Simulation summary

1. monoclinic HfO$_2$ (P2$_1$/c, No. 14), lutetium substitutional on hafnium (Lu$_\text{Hf}$), charge +1, spin 1, about C1 symmetry, nucleus: Lu with 7 O at 2.15 to 2.35 Å, part of the defect, 2.35 Å from the atom with the most spin: DD-PBE0 on HSE06 geometries (remark: a lower, rearranged state exists; the isotropic part lacks core polarization) isotropic hyperfine constant a$_{iso}$ of lutetium-175 -19.2 MHz, anisotropic ¹⁷⁵Lu hyperfine constant b (A∥ = a + 2b) 2.49 MHz